Task: estimate the r²SCAN result for a (101)-oriented surface of Ti3Cs4SiB4O16 [I-42m].
Answer: surface energy 0.91 J/m2

Task: estimate the r²SCAN result for a (100)-oriented surface of Cu2B2Se3S [Pmn21] (remark: may be polar).
Answer: surface energy 0.41 J/m2

Q: What does r²SCAN give for a (112)-oriented surface of ZnB2O4 [I-4]?
A: The surface energy is 1.25 J/m2.

Q: What does r²SCAN give for a (101)-oriented surface of AlCu2BSe4 [I-4]?
A: The surface energy is 0.38 J/m2.

Task: estimate the r²SCAN result for a (102)-oriented surface of Mo2O [I41/amd].
Answer: surface energy 1.50 J/m2

Q: What does r²SCAN give for a (11-20)-oriented surface of ZnSi2Se [R3m]?
A: The surface energy is 0.97 J/m2.

Q: What does r²SCAN give for the (112) surface of Pt2AgCd [I4/mmm]?
A: The surface energy is 1.22 J/m2.

Task: estimate the r²SCAN result for a (010)-oriented surface of Ga3CuZr2 [Cm].
Answer: surface energy 1.74 J/m2

Task: estimate the r²SCAN result for a (100)-oriented surface of ZnS [Pa-3].
Answer: surface energy 0.42 J/m2

Task: estimate the r²SCAN result for a (101)-oriented surface of Ca2OBr2 [P21/m].
Answer: surface energy 0.22 J/m2

Task: estimate the r2SCAN+rVV10 result for the (101) surface of Ag2CuSbTe4 [I-42m] (remark: perhaps lowered by a distortion).
Answer: surface energy 0.39 J/m2

Q: What does r²SCAN give for a (101)-oriented surface of Ga2MoTa8Ge [Cccm]?
A: The surface energy is 2.20 J/m2.

Q: What does r2SCAN+rVV10 give for a (302)-oriented surface of Ga2O2NCl5 [P-1]?
A: The surface energy is 0.11 J/m2.

Q: What does r2SCAN+U give for a (10-17)-oriented surface of HfNi3Y4O14 [R-3m] (ISPIN = 1) (remark: may be polar)?
A: The surface energy is 1.51 J/m2.

Task: estimate the r²SCAN result for a (11-21)-oriented surface of Nb19Ge5 [P-3].
Answer: surface energy 2.28 J/m2

Q: What does r²SCAN give for the (100) surface of Pt3Si2 [P21/m]?
A: The surface energy is 1.03 J/m2.

Q: What does r²SCAN give for a (010)-oriented surface of PtFeSb6 [C2/m] (ISPIN = 1) (remark: may be polar)?
A: The surface energy is 0.88 J/m2.

Q: What does r²SCAN give for a (100)-oriented surface of orthorhombic BeSiN2?
A: The surface energy is 2.62 J/m2.

Task: estimate the r2SCAN+rVV10 result for a (310)-oriented surface of Tl3AsTe3 [P213] (remark: perhaps lowered by a distortion).
Answer: surface energy 0.35 J/m2

Q: What does r²SCAN give for a (11-20)-oriented surface of GeMoN2S [P3m1]?
A: The surface energy is 2.32 J/m2.

Task: estimate the r²SCAN result for a (10-11)-oriented surface of YRbTe2 [P63/mmc].
Answer: surface energy 0.42 J/m2

Q: What does r²SCAN give for the (110) surface of YMgScS4 [Imma] (remark: may be polar)?
A: The surface energy is 0.78 J/m2.

Q: What does r2SCAN+rVV10 give for a (130)-oriented surface of Sb3AsO6 [P21] (remark: may be polar)?
A: The surface energy is 0.61 J/m2.

Task: estimate the r2SCAN+rVV10 result for a (100)-oriented surface of AlIn7P8 [F-43m].
Answer: surface energy 1.11 J/m2

Q: What does r2SCAN+rVV10 give for the (110) surface of CuAlTe2 [I-42d]?
A: The surface energy is 0.52 J/m2.

Q: What does r²SCAN give for a (001)-oriented surface of Nb4Ga2O13 [C2/m]?
A: The surface energy is 0.75 J/m2.

Q: What does r²SCAN give for the (001) surface of Ca4MgS5 [I4/mmm]?
A: The surface energy is 0.48 J/m2.

Task: estimate the r²SCAN result for a (110)-oriented surface of WP [P42mc].
Answer: surface energy 2.00 J/m2

Q: What does r²SCAN give for a (10-1)-oriented surface of SnZnCu2O4 [C2/m]?
A: The surface energy is 1.04 J/m2.

Q: What does r²SCAN give for a (20-1)-oriented surface of WCs2O4 [C2/m]?
A: The surface energy is 0.17 J/m2.

Task: estimate the r²SCAN result for a (102)-oriented surface of Pt2PbS3 [P41212] (remark: may be polar).
Answer: surface energy 0.71 J/m2

Q: What does PBEsol give for a (103)-oriented surface of Au2CaSi2 [I4/mmm]?
A: The surface energy is 0.95 J/m2.